DFT results

Q: What does BEEF-vdW give for rhombohedral Au3Ba2 (space group R-3m)?
A: The formation energy is -0.80 eV per atom.